DFT results

With GFN1-xTB (tight binding), we obtain for 2H-WSe2 (P63/mmc) (+2.25% shear strain between [1-100] and [11-20]) a minimum optical phonon frequency ω_min at the Γ point (imaginary modes negative) of 22.50 cm⁻¹. Calculations on Al2GaN3 (P3m1, trigonal) (uniaxial strain ε = -1% along [0001]) with DFT (PBEsol) yield an E(ε) − E(0) of 1.436 meV per atom and an applied uniaxial stress (σ > 0 for tension) of -3.957 GPa. With TPSS, we obtain for TiTaNb2 (F-43m) a DOS within ~0.2 eV of E_F of 1.777 states/eV per atom and a mean Fermi velocity ⟨v_F⟩ of 4.088 10⁵ m/s. With hybrid DFT (HSE06), we obtain for Al3P2Sb (I-4m2, tetragonal) (+2% (001) biaxial strain, out-of-plane dimension fixed) a calculated minimum direct band gap of 1.876 eV. With hybrid DFT (HSE06), we obtain for Sn2Pb4SeTe5 (P3m1, trigonal) a calculated minimum direct band gap of 0.674 eV. Calculations on SnSi2 (I41/amd) (on the lattice of GeSi2) with hybrid DFT (HSE06) (remark: doubtful) yield a calculated energy gap of 0.34 eV. Calculations on Al3CoPt2 (P4/mmm, tetragonal) with HISS yield an average volume per atom of 13.1 Å³ per atom. Calculations on TaLuO4 (P2/c, monoclinic) (uniaxial strain ∥ [010]: +2.4%, transverse dimensions constant) with hybrid DFT (HSE06) yield a calculated minimum direct band gap of 6.158 eV, an E(ε) − E(0) of 3.703 meV per atom and an applied uniaxial stress (σ > 0 for tension) of 4.059 GPa.